First-principles data

Compound	Method	Remark	Mo Hirshfeld charge (product) [e]
the gas-phase oxidative addition MoCp(CO)(NO) + HCl → MoHCpCl(CO)(NO)	ωB97X-D3(BJ)	-	0.44
the gas-phase oxidative addition Mo(CH2CHCH2)Cp(CO) + SiH4 → MoH(CH2CHCH2)(SiH3)Cp(CO)	ωB97X-D3(BJ)	the bond is only partly broken in the product	0.35